DFT results

Q: What does PBEsol give for NaTlS2 (space group P-6m2, No. 187)?
A: The computed band gap is 0.85 eV.